Computed values

HSE predicts that the Ti-W-Pt compound Ti3WPt2 in P4/mmm, No. 123 (remark: doubtful: it includes the strain energy of another functional's geometry) has a ΔHf of -0.7 eV/atom.